1. N2SSbSe in C2/m, #12: r2SCAN+D3(BJ) DOS within ~0.4 eV of E_F 0.324 states/eV per atom, max. Γ phonon freq. (computed cell) 2408 cm⁻¹, alloy formation enthalpy from the C2/m parent compounds SbN2Se2 and SbN2S2 0.633 meV per atom
2. ordered PtSe1.2Te0.8 in P3m1, #156: r2SCAN+D3(BJ) DOS within ~0.4 eV of E_F 0.308 states/eV per atom
3. Ta3Ag2Au in C2/m: DFT-PBEsol DOS within ~0.4 eV of E_F 0.836 states/eV per atom, arithmetic mean of the Voigt and Reuss shear moduli 65.52 GPa, polycrystalline Young's modulus (Hill) 176.5 GPa, max. Γ phonon freq. (computed cell) 179.3 cm⁻¹, alloy formation enthalpy from the P4/mmm parent compounds TaAu and TaAg -10.71 meV per atom, Poisson's ratio (Hill) 0.347
4. ScPdCu4 in F-43m: HSEsol DOS within ~0.4 eV of E_F 0.463 states/eV per atom, max. Γ phonon freq. (computed cell) 339.2 cm⁻¹
5. Zr3V3C2N4 in P3m1: r2SCAN+SOC DOS within ~0.4 eV of E_F 0.514 states/eV per atom
6. F8InPt2 in C2/m, #12, +3% biaxial strain in the (010) plane: DFT-PBEsol DOS within ~0.4 eV of E_F 0.248 states/eV per atom
7. Ir2O8PdPt in Immm, #71: DFT (LDA) DOS within ~0.4 eV of E_F 0.620 states/eV per atom
8. Mo3PdSe8 in R-3: PBEsol+SOC DOS within ~0.4 eV of E_F 0.606 states/eV per atom, max. atomic spin moment m_s 1.101 μ_B, largest single-atom μ_orb (magnitude) 0.010 μ_B
9. RhZnAl4 in I41/amd: BEEF-vdW DOS within ~0.4 eV of E_F 0.387 states/eV per atom
10. MoNb4TaW6 in I4/mmm, #139: TPSS DOS within ~0.4 eV of E_F 0.584 states/eV per atom
11. SrNiIn3 in Fmm2: vdW-DF3-opt1 (remark: doubtful) DOS within ~0.4 eV of E_F 0.548 states/eV per atom
12. LaLuSSe in Cm, #8: optB86b-vdW DOS within ~0.4 eV of E_F 0.472 states/eV per atom
13. Al8PdTi2 in P4/mmm, #123: DFT-PBEsol DOS within ~0.4 eV of E_F 0.497 states/eV per atom, arithmetic mean of the Voigt and Reuss shear moduli 57.43 GPa, polycrystalline Young's modulus (Hill) 147.4 GPa, elastic stiffness constant C11 187.4 GPa, elastic stiffness constant C12 58.38 GPa, elastic stiffness constant C13 90.70 GPa
14. SrSi2 in P-3m1: vdW-DF-C09 DOS within ~0.4 eV of E_F 0.229 states/eV per atom
15. CrRh2Sn in I4/mmm, #139, -2% uniaxial strain along [110]: rev-vdW-DF2+SOC DOS within ~0.4 eV of E_F 0.588 states/eV per atom, max. atomic spin moment m_s 2.732 μ_B, largest single-atom μ_orb (magnitude) 0.018 μ_B
16. Ag2Au4BaSrZn4 in C2/m, #12: vdW-DF-cx DOS within ~0.4 eV of E_F 0.372 states/eV per atom